DFT results

formula & case & theory & remark & ⁶⁷Zn NMR quadrupolar coupling parameter C_Q [MHz] & electric field gradient asymmetry parameter \\
\hline
InGaZnO$_4$ in the amorphous state & Zn atom (bonded to 4 O; 2.99 Å from the defect) at interstitial H (charge -1; as a hydroxyl; nearest metals Zn at 2.4 Å, Zn at 2.4 Å, Zn at 2.4 Å, Zn at 2.9 Å and Zn at 3.0 Å) & DFT (r2SCAN) & such values missed their lab check; a learned potential made the glass; metals trap two of the electrons, and in HSE06 such forms are almost never as stable as charge +1; includes a lasting rearrangement of the glass & 25.4 & 0.13 \\